Calculated properties

| Formula | Space group | Case | Method | Remark | Result |
|---|---|---|---|---|---|
| cubic diamond (carbon) | - | substitutional W (W_C), charge -1, 1 unpaired electron, no free-carrier scattering, 1e20 defects/cm³ | HSE06 (partly with r2SCAN force constants) + T-matrix and Boltzmann transport | the same calculation in r2SCAN missed its lab check on dopants that give free carriers; leaves out scattering by the defect's spin or reorientation; rough, as its electronic state depends on the k-points; the force constants are rough | mean phonon-defect scattering rate at 4 THz (force-constant perturbation only) 0.96 ns⁻¹; mean phonon-defect scattering rate at 6 THz (force-constant perturbation only) 5.2 ns⁻¹; mean phonon-defect scattering rate at 8 THz (force-constant perturbation only) 19 ns⁻¹; mean phonon-defect scattering rate at 12 THz (force-constant perturbation only) 230 ns⁻¹; mean phonon-defect scattering rate at 16 THz (force-constant perturbation only) 230 ns⁻¹; mean phonon-defect scattering rate at 24 THz (force-constant perturbation only) 120 ns⁻¹ |
| rhombohedral indium gallium zinc oxide | R3m | interstitial Fe atom (Fe_i), ordered model, charge +3, 5 unpaired electrons, no free-carrier scattering, 1e20 defects/cm³ | PBEsol (partly with r2SCAN force constants) + T-matrix and Boltzmann transport | the same calculation in r2SCAN missed its lab check on dopants that give free carriers; the defect's scattering is probably a little low; leaves out scattering by the defect's spin or reorientation; the real, disordered material conducts heat much less well | mean phonon-defect scattering rate at 0.5 THz (force-constant perturbation only) 0.081 ns⁻¹ |